crystal	system	functional	remark	result
IrCl(CO)3/NH3 thermal ALD process for Ir on Ir(111)	doses: 10 Pa for 2 s then 100 Pa for 10 s, with 5 s purges	a mean-field microkinetic model on r²SCAN+rVV10//rev-vdW-DF2 (worse than guessing on published processes)	this model missed its lab check; the model has no sink for the precursor's carbon, so any that stays limits growth; unlimited, CVD-like growth from an endless supply of gas	net areal density of Ir atoms added per cycle at 300 °C 4.3 atoms/nm²; net areal density of Ir atoms added per cycle at 400 °C 200 atoms/nm²
thermal ALD of IrSi on Si-terminated IrSi(011) (b < a < c setting) using IrCl3 followed by SiH3Cl	doses: 10 Pa for 2 s then 100 Pa for 10 s, with 5 s purges	a mean-field microkinetic model on rev-vdW-DF2 (worse than guessing on published processes)	this model missed its lab check; growth from the precursor alone may be false; some by-products' volatility is assumed; saturation is unsure, as dense layers rebuild the surface; unlimited, CVD-like growth from an endless supply of gas; growth may be false, as a reactant would probably just condense	net areal density of Ir atoms added per cycle at 400 °C 4200 atoms/nm²; net areal density of Si atoms added per cycle at 400 °C 5200 atoms/nm²